DFT results

r2SCAN+rVV10 run on (0001)-oriented wurtzite Al0.67Sc0.33N between short-circuited titanium-terminated TiN(111) electrodes, 8 cation planes thick, ordered alloy with zigzag chains of the rarer cation, rock-salt TiN strained to fit the film, abrupt single-domain model, with 1/3 N removed and 1/3 O added for each outermost cation at its top interface, polarized away from the top interface, at the interface that the polarization points away from (remark: not checked against measurements; the electrode is strained by up to 5.6%) finished: signed distance from the film's outermost cation plane to its outermost oxygen atom (outward positive) = 0.06 Å